Computed values

crystal & case & functional & center-of-mass distance from the midplane of the sheet [angstrom] & acute angle between the molecular axis and the normal to the sheet [degrees] & sum of the net atomic Bader charges in the molecule [e] & shortest contact distance d_min from H in the molecule to Se in the sheet [angstrom] & H-H internuclear distance in the molecule [angstrom] & displacement of the most displaced sheet atom [angstrom] \\
\hline
H2 (one molecule) on pristine free-standing single-layer 1H-WSe2 & physisorbed & r²SCAN+rVV10 & 5.04 & 51 & 0.00 & 3.47 & 0.744 & 0.00 \\